Simulation summary

According to DFT (r2SCAN), a germanium substitutional on silicon in TiSi₂ (space group #63) (Si (4c), 1NN: Si, 2.51 Å) (remark: not checked against measurements) has a formation energy relative to the most stable Ge site in the extreme Ti-rich limit, where a native defect has zero formation energy of 0.02 eV, a formation energy relative to the most stable Ge site in the extreme Si-rich limit, where a native defect has zero formation energy of 0.02 eV and a formation energy relative to the most stable Ge site, at the midpoint of the chemical potential range of 0.02 eV.